1. α-cristobalite SiO$_{2}$(101) surface with 4.9 single silanol groups per nm², band of the symmetric Si-C stretch of CH3 bonded to Si (mixed with the Si-O stretch of O bonded to C and Si; motion of the slab's own bonds; one mode per cell) at the reacting site after the step O-H* + SiMe3(OMe) → O-SiMe2(OMe)* + CH4, 1.6 nm² cell: rev-vdW-DF2 (remark: not checked against measurements; the product may have lower forms; less sure, as it couples to atoms that were held) infrared intensity per cell for polarization perpendicular to the surface 1.3 km/mol
2. Si(100)-(2×1) with the dangling bond of each dimer atom saturated by H, band of the Si-Si stretch of Si bonded to three C and Si (mixed with the motion of the slab's own bonds; one mode per cell) at the reacting site after the step Si-H* + SiMe3(NMe2) → Si-SiMe3* + HNMe2, 1.2 nm² cell: r2SCAN+rVV10 (remark: not checked against measurements; the product may have lower forms; less sure, as it couples to atoms that were held) infrared intensity per cell for polarization perpendicular to the surface 0.2 km/mol
3. clean (0001) surface of ruthenium, band of the antisymmetric deformation of CH3 bonded to N (mixed with the umbrella of CH3 bonded to N; the higher in wavenumber of 2 such; 15 modes per cell) at the reacting site after the step Ti(NMe2)4 → Ti(NMe2)3* + NMe2*, 1.0 nm² cell: DFT (PBEsol) (remark: not checked against measurements; the product may have lower forms) infrared intensity per cell for polarization perpendicular to the surface 13 km/mol
4. bare Mo(110), band of the symmetric C-H stretch of CH3 bonded to three Mo (one mode per cell) at the reacting site after the step NMe2* → NMe* + CH3* (earlier: NMe2 is adsorbed alone), 1.1 nm² cell: DFT (PBEsol) (remark: not checked against measurements; the product may have lower forms) infrared intensity per cell for polarization perpendicular to the surface 0.6 km/mol